formula & symmetry & case & method & remark & result \\
\hline
β-gallium oxide & No. 12 & oxygen–sulfur complex ($\mathrm{O_{i}}$–$\mathrm{S_{O}}$), in its lowest form at each charge & DFT-r2SCAN & not checked against measurements & V$_{rel}$ (q = 0) 20.1 Å³; strain derivative of the formation energy in charge state 0 under tensile biaxial strain in the (001) plane -228 meV/%; strain derivative of the defect formation energy under uniaxial tension along [100], charge state 0 -32 meV/% \\
HfSiO4 & I41/amd & B on Si's site next to a vacancy of O, charge 0, spin 1/2, about Cs symmetry, nucleus: O with 1 B at 1.39 Å and 2 Hf at 2.25 Å, 4.42 Å from the atom with the most spin & DD-PBE0 on HSE06 geometries & - & isotropic part of the ¹⁷O hyperfine tensor -7.56 MHz; axial component of the ¹⁷O hyperfine tensor, (A∥ − A$_{iso}$)/2 -3.36 MHz; ¹⁷O quadrupolar coupling constant C$_{Q}$ 5.38 MHz; net unpaired spin inside the atomic Voronoi polyhedron 0.041 electrons \\
quartz-type germanium dioxide & - & hydrogen–hydrogen complex ($\mathrm{H_{i}}$–$\mathrm{H_{i}}$), charge +1, spin 1/2, about C1 symmetry, nucleus: O with 1 H at 0.98 Å and 2 Ge at 1.80 to 2.19 Å, 2.19 Å from the atom with the most spin & r²SCAN on HSE06 geometries & this charge is never the stable one & ¹⁷O quadrupolar coupling constant C$_{Q}$ 7.24 MHz; net unpaired spin inside the atomic Voronoi polyhedron 0.122 electrons \\
(0001) surface of β-Si$_{3}$N$_{4}$ terminated by F (6.0 nm⁻²) and NH (6.0 nm⁻²) & - & etch step (*N)2SiF2 + CF4(g) → (*N)SiF3 + *N(CF3) (CF4 breaking the Si-N back bond; once the site has reacted with 1 HF; the site also has a dative bond to *NH2), 1.50 nm² cell & transition-state theory on r²SCAN+rVV10 & this method missed its lab check on barriers & log10(r/s⁻¹) for barrier crossing per vacant site from the gas at 1 Torr and 25 °C -49.0; log10(r/s⁻¹) for barrier crossing per vacant site from the gas at 1 Torr and 250 °C -27.4; log10(r/s⁻¹) for barrier crossing per vacant site from the gas at 1 Torr and 600 °C -15.7; decadic logarithm of the barrier-crossing rate constant in s⁻¹ from the adsorbed state at 25 °C -42.4; decadic logarithm of the barrier-crossing rate constant in s⁻¹ from the adsorbed state at 250 °C -19.5; decadic logarithm of the barrier-crossing rate constant in s⁻¹ from the adsorbed state at 600 °C -7.2 \\
O-vacancy–Cl complex near the SiO$_{2}$/Si$_{0.75}$Ge$_{0.25}$(001) interface (Si$_{0.75}$Ge$_{0.25}$ strained to Si) & - & 0.3 Å into the Si0.75Ge0.25 from interface 1 & DFT-HSE06 & one site in one model; this method missed its lab check & trap energy E$_{T}$ − E$_{V}$ for the +1/-1 transition, with respect to the Si$_{0.75}$Ge$_{0.25}$ valence band 0.86 eV \\
surface step HCl_ads → Cl_ads + H_ads on Mo$_{3}$Si(110) (Si-terminated) with 11.8 N per nm² preadsorbed & - & 1.35 nm² cell & harmonic transition-state theory on RPBE//rev-vdW-DF2 & the layer has a lower arrangement that the search missed; the surface itself rearranges; counts from the reactant's rearranged layer; the top may be too high, as its layer is in a higher form than the reactant's; may include a further rebuilding of the surface; the barrier may be far too high, as the top wasn't joined to the reactant; any barrier to entering the layer is left out; no saddle, as the path falls straight to the products & log10 of the probability of reaction per impinging gas molecule at 300 °C, provided the layer does not block it -5.7 \\
AlSc & No. 221 & free-standing 1.19 nm thick (110) film, 5 atomic layers, 300 K, current along [001] & PBEsol on rescaled r²SCAN geometries & not checked against measurements & width-normalised ballistic conductance for a chemical potential shift of -0.2 eV 5.03 G₀/nm; width-normalised ballistic conductance for a chemical potential shift of -0.1 eV 5.52 G₀/nm; width-normalised ballistic conductance for a chemical potential shift of +0.1 eV 7.04 G₀/nm; width-normalised ballistic conductance for a chemical potential shift of +0.2 eV 7.30 G₀/nm \\
SiO$_{2}$ on the polar planes of SiC (4H polytype) & - & Si atom (bonded to 1 O at 1.64 Å, 2 C at 1.90 to 1.98 Å and 1 Si at 2.40 Å; 1.9 Å from the defect's centre; 0.6 Å into the 4H-SiC from the interface at the Si face (0001) of 4H-SiC) at a C vacancy (charge -2; 1.3 Å into the 4H-SiC from the interface at the Si face (0001) of 4H-SiC) in a stack & PBEsol ΔSCF on HSE06 geometries & atoms' shifts narrowly missed their lab check; one small model of the interface; the frozen core made Si's shifts 12% too large in test molecules & Si 2p XPS chemical shift from the mean binding energy in the defect-free 4H-SiC interior -1.22 eV; initial-state part of ΔE$_{B}$(Si 2p) w.r.t. the mean E$_{B}$ of interior sites in 4H-SiC with the defect absent -1.23 eV; core-hole screening component of the silicon 2p XPS shift from the mean peak position inside the 4H-SiC without the defect 0.01 eV \\
As monovacancy near the interface of HfO$_{2}$-capped, Ga-terminated GaAs(001) & - & 4.7 Å into the GaAs from interface 1, the upper cation-terminated (001) face of GaAs against HfO2, at a site bonded to 4 Ga & TASK & one site in one model; one charge is only metastable; the same calculation in HSE06 missed its lab check & trap energy E$_{T}$ − E$_{V}$ for the +3/+2 transition, with respect to the GaAs valence band -0.24 eV; trap energy E$_{T}$ − E$_{V}$ for the +3/+1 transition, with respect to the GaAs valence band -0.42 eV; trap energy E$_{T}$ − E$_{V}$ for the +2/+1 transition, with respect to the GaAs valence band -0.61 eV \\
5-layer WS$_{2}$ slab in AbA BaB AcA CaC AcA registry & - & sites lettered from the bottom, anions in capitals & optB86b-vdW & not checked against measurements; this method probably binds layers somewhat too strongly & binding energy per pair of adjacent layers 25.33 meV/Å^2 \\
SiMe3Cl adsorbed on α-quartz SiO2(10-10) with 7.6 vicinal silanols per nm² & - & coverage 0.76 per nm², intact & r²SCAN+rVV10 & - & shortest H-bond distance r(H···Cl), surface O-H donor 2.21 Å; largest Δr(Si–Cl) upon adsorption 0.031 Å \\
tungsten trioxide & No. 14 & nitrogen-for-oxygen substitution ($\mathrm{N_{O}}$), on the 4e site with 2 W neighbours at a mean 1.97 Å & DD-RSH-CAM & an unsure finite-size correction; a charge may not be stable; the carriers may be the host's own; this method missed its lab check & transition level ε(6+/7+) measured from the VBM 0.91 eV; transition level ε(6+/7+) measured down from the CBM 2.95 eV \\
HZO & No. 7 & yttrium–lanthanum complex ($\mathrm{Y_{Zr}}$–$\mathrm{La_{Zr}}$), polar orthorhombic phase, Hf and Zr in alternate (001) planes, charge 0, atom: O with 1 O at 1.50 Å, 1 Zr at 2.20 Å, 1 Y at 2.32 Å and 1 Hf at 2.38 Å, 2.3 Å from the defect & DFT-r2SCAN & - & ground-state Bader charge of O -0.76 e; change in O Bader charge relative to the perfect crystal 0.56 e \\
bare TiN(100) & - & ordered monolayer of the sulfonic acid C18H38O3S (R-SO3H → RSO3* + ½ H2, R = octadecyl) & BEEF-vdW on rev-vdW-DF2 geometries & this kind of calculation missed its lab check & surface density that minimises the energy per adsorbed molecule (3.2, 3.74 and 4.48 compared) 3.20 molecules/nm² \\
HfO2 & Pca21 & Mg on Hf's site next to Mg on Hf's site, charge -1, spin 1/2, about C1 symmetry, nucleus: Mg with 7 O at 1.95 to 2.35 Å, part of the defect, 2.06 Å from the atom with the most spin & DFT-HSE06 & this charge is never the stable one; the electron may be partly the host's own & net unpaired spin inside the atomic Voronoi polyhedron -0.002 electrons; PAW-sphere p spin population of the atom -0.001 electrons \\
fivefold site on the (01-12) surface of CrF$_{3}$ & - & reaction CrCl2* + F* + HCl(g) → CrCl3* + HF(g) at a top Cr atom (originally bonded to 5 F), 1.27 nm² cell & r²SCAN+rVV10 & not checked against measurements; a state may be metastable & reaction energy of the ligand uptake step 0.54 eV \\
As dangling bond (back-bonds to one As, one Ga and one In) near Al$_{2}$O$_{3}$ on In$_{0.5}$Ga$_{0.5}$As(001) with an As-terminated surface & - & 1.4 Å into the In0.5Ga0.5As from interface 2, the lower As-terminated (001) face of In0.5Ga0.5As against Al2O3, total charge 0, reaction: As-H + HF → As-F + H2 & HISS & one path at one site in one model; an end point may not be fully relaxed; not checked against measurements & ΔE$_{rxn}$ (separated reactants → separated products) 0.50 eV \\
CH3 adsorbed on Si-terminated C54-TiSi2(111) precovered with 3.9 (Cp) per nm² & - & 1.82 nm² cell & rev-vdW-DF2 & this method missed its lab check on clean surfaces; the layer has a lower arrangement that the search missed & adsorption energy, with more negative values meaning stronger binding -1.98 eV \\
gas-phase abstraction reaction between Rh(EtCp)(CO)2 and CH$_{3}$ yielding Rh(cyclo[C(CH$_{2}$CH$_{2}$)CHCHCHCH])(CO)$_{2}$ plus CH$_{4}$ & - & - & PBE0-D3(BJ)//ωB97X-D3(BJ) & the same calculation in ωB97M-V missed its lab check on activation energies & ΔH‡ (298 K, doublet path, vs. separated reactants) 39.0 kJ/mol \\
amorphous phase of LaAlO$_{3}$ & - & reaction Al-O + H2S → Al-SH + H-O of one molecule with one Al-O bond, at one 1.73 Å bond picked for a low transition state, with the attacked Al bonded to 4 O, and the leaving O to 2 Al and 1 La at angles of 114° and 138° to the bond & PBE0-D3(BJ) on r²SCAN+rVV10 geometries & a learned potential made the glass; the attacked bond doesn't fully break & computed E$_{LUMO}$ − E$_{HOMO}$ at Γ for the TS cell 6.05 eV; computed E$_{g}$(Γ) of the product cell 5.71 eV \\
GaN(0001), with OH on three in four of the top Ga atoms and H$_{2}$O on the rest & - & reaction O-H* + AlMe3 → O-AlMe2* + CH4 (first ligand exchange), 1.05 nm² cell & rev-vdW-DF2//r²SCAN+rVV10 & not checked against measurements; other bonds change too; the polar slab has an unscreened field & pre-reaction adsorption energy, negative when bound -1.14 eV \\
a Ge dangling bond (backed by two Ge and one Si) near the interface of SiO2 on relaxed Si0.25Ge0.75(001) & - & 0.5 Å into the Si0.25Ge0.75 from interface 2, total charge 0, reaction: Ge• + HCl → Ge-Cl + H & r²SCAN + transition-state theory with a kT/h prefactor & one path at one site in one model; a route with other bond changes is lower; not checked against measurements & decadic logarithm of the forward rate constant in 1/s, corrected for zero-point energy, at 125 °C -0.3; decadic logarithm of the forward rate constant in 1/s, corrected for zero-point energy, at 400 °C 5.3 \\
Nb substituting for one Mo atom at a depth of 1.1 Å in Si-terminated tetragonal MoSi$_{2}$(112) & - & - & rev-vdW-DF2 & this method missed its lab check on pure metals & formation energy of substitutional Nb on the Mo site (referenced to the elemental solids) 0.01 eV; energy change on moving the impurity to this site from an equivalent site 5.0 Å below the surface -0.23 eV \\
regular As-As bond with added NH near the interface of Al2O3 on As-terminated GaAs(001) & - & 1.0 Å into the GaAs from interface 1, the upper As-terminated (001) face of GaAs against Al2O3 & TASK & one site in one model; one charge is only metastable; a lower structure may be missing; the passivant doesn't stay bonded at the defect; the defect moves or rebonds away from this site; the same calculation in HSE06 missed its lab check & trap energy E$_{T}$ − E$_{V}$ for the +1/0 transition, with respect to the GaAs valence band -1.16 eV \\